TiIrCoAl (space group F4̄3m), at 8 GPa | r2SCAN | lowest zone-centre optic mode frequency (negative when imaginary) 207.2 cm-1